First-principles data

Mg<sub>3</sub>Y<sub>3</sub>IrPt<sub>2</sub> (space group P31m), neutral nitrogen interstitial defect (N<sub>i</sub>), 27-atom cell
functional: DFT-LDA
electronic density of states near the Fermi level (within about 0.4 eV): 0.571 states/eV per atom

MnPtAl (11-20) surface (space group P6<sub>3</sub>/mmc), 6.4 Å film
functional: PBEsol+DMFT
largest paramagnetic-state d-shell local moment at long times: 3.711 μ_B
largest instantaneous d-electron local moment: 3.825 μ_B